Computed values

Compound & Space group & System & Functional & Remark & Magnetic moment [μB per atom] \\
\hline
LiMnCl3 & R-3 & - & DFT (LDA) & - & 1.00 \\
monoclinic OsLi3O4 & C2/m & (010) facet, film thickness 5.8 Å & DFT-PBEsol & not the ground state; doubtful: the cell isn't fully relaxed & 0.12 \\
ZrNbMn2 & Fm-3m & (110) surface, 8.7 Å film & MS-PBEl & - & 1.17 \\
tetragonal GaMnGe & I4/mmm & (100) facet, film thickness 7.8 Å & DFT (LDA) & - & 1.04 \\